First-principles data

AgMg2InSe4(110) surface (Pmn2_1); r2SCAN+rVV10; surface energy 0.47 J/m²